Computed values

## Ga10P8SbAs [Pm]
LDA results
remark: doubtful: it includes the strain energy of another functional's geometry
Ga5P4As–Ga5P4Sb mixing energy (R3m endmembers as reference): 1.076 meV atom⁻¹